Crystal	Symmetry	System	Theory	Remark	Result
pristine Ru(0001)	-	band of the symmetric Ru-N stretch of N bonded to two C and two Ru (mixed with the motion of the slab's own bonds; one mode per cell) at the reacting site before the step SiMe3* → SiMe2* + Me* (earlier: SiMe3(NMe2) dissociates at its bond to NMe2), 1.0 nm² supercell	DFT-PBEsol	not checked against measurements	infrared intensity I⊥ (per cell, field perpendicular to the surface plane) 0.7 km/mol
alpha-cristobalite SiO2 (101) surface carrying 4.9 × 10¹⁴ single silanols/cm²	-	band of the C-C stretch of CH bonded to two C and Ru (mixed with the bend of CH bonded to two C and Ru; scissor of CH2 bonded to two C; the higher in wavenumber of 2 such; one mode per cell) at the reacting site after the step Ru(chd)(CO)3 → Ru(chd)(CO)2* + CO (chd = 1,3-cyclohexadiene), 1.6 nm² supercell	r²SCAN+rVV10	not checked against measurements; the product may have lower forms	infrared intensity I⊥ (per cell, field perpendicular to the surface plane) 0.4 km/mol
Al diffusion along the Σ17 (530)[001] symmetric tilt grain boundary in bcc Mo	-	-	DFT-PBEsol	the same calculation in r2SCAN missed its lab check; may depend on the cell's width	minimum activation energy over directions, referenced to bulk diffusion -1.82 eV; ΔQ + E_seg for the direction of lowest activation energy, with ΔQ = Qgb − Q_bulk -1.93 eV
surface reaction Ir(CH2CHCH2)3_ads → Ir(CH2CHCH2)2(CH2CHCH)_ads + H_ads on Ir(211) with 7.7 × 10¹⁴ cm⁻² of preadsorbed CO	-	1.82 nm² surface supercell	harmonic transition-state theory on optB88-vdW//rev-vdW-DF2	the same calculation in rev-vdW-DF2 missed its lab check on clean surfaces' barriers; may be too fast, as any rise to the separated fragments isn't counted	log₁₀ of the forward rate constant kf (s⁻¹) at 200 °C 5.1; log₁₀ of the forward rate constant kf (s⁻¹) at 300 °C 6.5; log₁₀ of the forward rate constant kf (s⁻¹) at 400 °C 7.4
amorphous In-Ga mixed oxide with a molar In-to-Ga ratio of 2:1	-	In atom (bonded to 7 O; 2.80 Å from the defect) at interstitial H (charge +1; as a hydroxyl; nearest metals In at 2.3 Å, In at 2.5 Å, In at 2.8 Å, In at 2.8 Å and In at 2.8 Å)	DFT (r2SCAN)	not checked against measurements; a learned potential made the glass; without the cell's charged background, about 0.2 eV higher per unit of positive charge; with the core hole its sign may differ	ΔEB(In 1s, initial state) with respect to the pristine-film In average 0.37 eV; ΔEB(In 1s, initial state) with respect to the same site in the defect-free cell 0.15 eV
clean rhodium (111) surface	-	ordered monolayer of the thiol C2H6S (R-SH → RS* + ½ H2, R = ethyl), 4.02 molecules per square nanometre, with 1 in the computational cell	BEEF-vdW on rev-vdW-DF2 geometries	not checked against measurements	reaction energy per molecule relative to the uncoated surface and gas-phase molecules (negative = favorable) -1.59 eV; WF of the uncoated surface 5.35 eV
polar orthorhombic (Pca21) Hf0.5Zr0.5O2 with Mg on 6.25% of the cation sites and W on 6.25% of the cation sites	-	stress-free, one quasi-random Hf14Zr14Mg2W2O64 cell	hybrid DFT (HSE06)	not checked against measurements	direction-averaged optical permittivity 4.58
bare α-Al2O3(0001)	-	C atom (bonded to H, C and 2 Co, and to Al of the surface) of intact adsorbed dicobalt hexacarbonyl tert-butylacetylene, coverage 0.73 per nm²	PBEsol ΔSCF on r²SCAN+rVV10 geometries	its lab check passed, but had no case like this; a bond of the surface opens	C 1s BE (vs. E_vac of the adsorbate-free surface, one-point calibration to experiment) 290.38 eV
near-interface interstitial H atom in the pseudomorphic In0.5Ga0.5P-on-GaAs(001) stack	-	depth 4.2 Å in GaAs from interface 1, 1 As + 1 Ga neighbours for q = +1, 1 Ga for q = -1	hybrid DFT (HSE06)	one site in one model; a metastable level; its depth differs with its charge; this method missed its lab check; includes rebonding	total mass-weighted displacement, 0/-1 9.9 amu^½ Å
GaN (0001) face covered with adsorbed hydrogen	-	reaction AlCH3(g) + H* → AlH(CH3)* (insertion in a surface bond) at a surface Ga atom, θ(H) = 3/4, in-plane cell area 1.05 nm²	HSE06-D3(BJ)//r²SCAN+rVV10	not checked against measurements	precursor-state adsorption energy before reaction (negative = bound) -3.03 eV; reaction energy relative to the separated reactants -2.56 eV
cubic Y2O3	Ia-3	N on O's site next to a vacancy of O, charge 0, spin 1/2, about C1 symmetry, nucleus: Y with 5 O at 2.18 to 2.27 Å, 4.21 Å from the atom with the most spin	DD-PBE0 on HSE06 geometries	hardly checked against measurements for such a metal; the orbital term is left out, and may be large; the isotropic part lacks core polarization	⁸⁹Y isotropic hyperfine coupling constant -54.8 MHz; ⁸⁹Y uniaxial hyperfine constant (A∥ − a_iso)/2 -5.90 MHz
an NbOI2-type monolayer of NbOCl2	-	at -2% biaxial strain, in a form with no polar shift, on the polar form's lattice	DFT (LDA)	not checked against measurements; it has no polar well	relative energy vs. the polar state 0.0 meV per 8-atom cell
clean Si-Co-Si trilayer-terminated CoSi2(111)	-	Cl atom (bonded to Si and Co of the surface; one of 2 alike) of reacted SnCl4 (split into Cl2Sn (on Co and Si) and 2 × Cl (on Co and Si)), surface coverage 0.91 nm⁻²	RPBE ΔSCF on r²SCAN+rVV10 geometries	its lab check passed, but had no case like this; other products may be lower	Cl 2p3/2 binding energy (referenced to the Fermi level, calibrated to one measured line) 198.88 eV
monoclinic HfO2	P2_1/c, No. 14	Sc_Hf-Y_Hf, charge -1, spin 1/2, about C1 symmetry, nucleus: Y with 7 O at 2.18 to 2.37 Å, part of the defect, 3.63 Å from the atom with the most spin	DD-PBE0 on HSE06 geometries	this charge is never the stable one	spin density integrated over the atom's Voronoi cell -0.001 electrons
amorphous indium gallium zinc oxide with an atomic ratio of In:Ga:Zn = 1:3:6	-	Ga atom (bonded to 4 O; 3.38 Å from the defect) at interstitial H (charge -1; as H on metal; nearest metals Zn at 1.6 Å, In at 2.2 Å, Zn at 2.6 Å, Ga at 2.7 Å and Ga at 3.1 Å)	LAK on r²SCAN geometries	such values missed their lab check; a learned potential made the glass; usually not the lowest form at this charge; includes a lasting rearrangement of the glass; the sign means little, as η is near 1	⁷¹Ga quadrupole coupling constant (C_Q) -14.2 MHz
a Si vacancy near the interface of SiO2 on Si0.75Ge0.25(001) strained to Si	-	5.0 Å into the Si0.75Ge0.25 from interface 1, at a site bonded to 1 Ge + 3 Si	DFT (r2SCAN)	one site in one model; not converged with the cell's size; the same calculation in HSE06 missed its lab check	thermodynamic charge transition level ε(-1/-2) referenced to the Si0.75Ge0.25 valence band maximum 0.54 eV